trigonal BaP<sub>2</sub>O<sub>6</sub> (barium metaphosphate) in P-31m by DFT (LDA) => electron effective mass m* 0.61 m₀
rhombohedral BiVSr<sub>3</sub>O<sub>8</sub> in R3m by TM => electron effective mass m* 0.33 m₀
TiRuIrSn in I-4m2 by DFT (LDA) => N(E) within ~0.2 eV of E<sub>F</sub> 0.307 states/eV per atom, average electron speed at the Fermi level 6.061 10⁵ m/s
trigonal ordered GaTe<sub>0.5</sub>S<sub>0.5</sub> in P-3m1, +2.25% shear, axes [1-100] and [0001] by GW (G₀W₀@PBEsol) => computed smallest direct gap 1.513 eV
hexagonal NaKRbAs in P6<sub>3</sub>mc by DFT-PBEsol => heat of formation -0.34 eV per atom
orthorhombic NiFeMn<sub>2</sub> in Pmm2 by AM05 => N(E) within ~0.2 eV of E<sub>F</sub> 1.167 states/eV per atom, average electron speed at the Fermi level 2.173 10⁵ m/s
orthorhombic Ti<sub>4</sub>CN in Cmmm by DFT-r2SCAN => volume 12.7 Å3/atom
monoclinic Li<sub>3</sub>Fr<sub>2</sub>I<sub>4</sub>Br in C2/m by DFT-r2SCAN => crystallographic density D<sub>x</sub> 4.532 g/cm³, average nearest-neighbour interatomic distance 2.922 Å, unit-cell parameter a 16.85 Å, b lattice parameter 4.705 Å, lattice constant c 10.77 Å, angle between the a and c axes of the conventional cell 115.2 °
triclinic AlGaMgS<sub>3</sub>Te in P1 by PBEsol+D3 => volume 23.6 Å3/atom
orthorhombic Au<sub>5</sub>Cr in Cmmm, -1.5% biaxial strain parallel to (001) by DFT-PBEsol => net magnetization 0.00 Bohr magnetons per atom
tetragonal AlCd<sub>2</sub>AgTe<sub>4</sub> in I-42m, ε<sub>biax</sub> = +3% in the (001) plane, all other strains zero by DFT-HSE06 => computed smallest direct gap 1.537 eV, strain energy per atom 15.53 meV/atom, mean biaxial stress (tension positive) 2.343 GPa
Hf2PdIn in P4/mmm by DFT-PBEsol => orientationally averaged ρλ figure of merit 11.86 10⁻¹⁶ Ω m², product of resistivity and electron mean free path in the ab plane 11.11 10⁻¹⁶ Ω m², ρλ product along [001] 13.70 10⁻¹⁶ Ω m², ν (Hill average) 0.331, polycrystalline longitudinal elastic wave velocity v<sub>l</sub> 3.900 km s⁻¹, v<sub>t</sub> (polycrystal) 1.961 km s⁻¹
monoclinic PBiO<sub>5</sub> in C2/c by DFT-PBEsol => computed smallest direct gap 1.133 eV
rhombohedral Cu<sub>3</sub>Hg<sub>2</sub>S<sub>3</sub>Te<sub>2</sub> in R3m by DFT-r2SCAN => crystallographic density D<sub>x</sub> 6.803 g/cm³, average nearest-neighbour interatomic distance 2.374 Å, unit-cell parameter a 3.897 Å, lattice constant c 52.51 Å, average of the 4 shortest interatomic distances from the Cu site 2.384 Å
Mg4LiAg2 in R-3m, on the lattice of Mg4PdAg2 by TASK => N(E) within ~0.2 eV of E<sub>F</sub> 0.298 states/eV per atom
monoclinic Hf<sub>3</sub>Sr<sub>2</sub>O<sub>8</sub> in C2/m, at 3 GPa by HISS+SOC => computed electronic band gap 6.79 eV
tetragonal Cu<sub>2</sub>BeBr<sub>4</sub> in I-42m by DFT (LDA) => hole effective mass (harmonic mean over directions) 1.058 m₀
rhombohedral SnGeSeTe in R3m, -1.5% biaxial strain parallel to (0001) by HISS => computed electronic band gap 0.47 eV
orthorhombic ordered BaS<sub>0.2</sub>Se<sub>0.8</sub> in Immm by DFT (LDA) (remark: doubtful) => electron effective mass m* 0.37 m₀
cubic BeCaGe in F-43m by DFT-PBEsol => ε<sub>s</sub> 15.8
monoclinic ordered Zr<sub>0.5</sub>Ti<sub>0.5</sub>Te<sub>2</sub> in P2/m, -1.2% biaxial strain parallel to (100) by HSE06+D3(BJ) => computed electronic band gap 0.00 eV
tetragonal Li<sub>2</sub>RbSeCl in I4mm by DFT-PBEsol (remark: without LO-TO splitting) => highest Γ-point phonon frequency 414 cm-1
orthorhombic MnSiO<sub>3</sub> (manganese metasilicate) in Pmma, keeping the CuSiO<sub>3</sub> lattice by DFT (LDA) => net magnetization 1.00 Bohr magnetons per atom
SrPtAs in P63/mmc by SCAN => heat of formation -1.23 eV per atom
orthorhombic Al<sub>3</sub>Ag in Pmmm by rev-vdW-DF2 => N(E) within ~0.2 eV of E<sub>F</sub> 0.327 states/eV per atom
rhombohedral Li<sub>2</sub>KAs in R3m by DFT (LDA) (remark: doubtful: the gap is so narrow that the bands may be inverted) => electron effective mass m* 0.14 m₀
tetragonal Pb<sub>4</sub>SSe<sub>2</sub>Te in P4/mmm, +1% biaxial strain parallel to (001) by PET-MAD-S 1.6 (machine-learned potential) => volume 30.9 Å3/atom
orthorhombic PbBa<sub>2</sub>F<sub>6</sub> in Immm, -0.8% biaxial strain parallel to (010) by DFT-HSE06 (remark: without LO-TO splitting) => highest Γ-point phonon frequency 309 cm-1
cubic FeRuZrGe in F-43m by DFT-r2SCAN => hole effective mass (harmonic mean over directions) 0.209 m₀
tetragonal Al<sub>4</sub>Ga<sub>3</sub>As<sub>7</sub> in I-4m2 by mTASK => electron effective mass m* 0.17 m₀
tetragonal B<sub>2</sub>PAs in P-4m2, at 4 GPa by GFN1-xTB (tight binding) => computed smallest direct gap 1.562 eV
rhombohedral Al<sub>2</sub>In<sub>3</sub>P<sub>4</sub>Sb in R3m by r2SCAN+SOC => N(E) within ~0.2 eV of E<sub>F</sub> 0.038 states/eV per atom